Simulation summary

crystal  theory  remark  dimerisation energy (per dimer, negative if bound) [eV]
gaseous In(OCH3)3  HSE06-D3(BJ)//r²SCAN+rVV10  only r2SCAN+rVV10 has a lab check's verdict  -2.26
gaseous AlF2(NMe2)  rev-vdW-DF2//r²SCAN+rVV10  only r2SCAN+rVV10 has a lab check's verdict  -2.79